First-principles data

## Ga1 In1 Lu2 in P4/mmm
HSE06 results
calculated bandgap energy: 0.00 eV

## As5 S1 Y6 in C2/m, +3% (001) biaxial strain, out-of-plane dimension fixed
r2SCAN results
calculated bandgap energy: 0.00 eV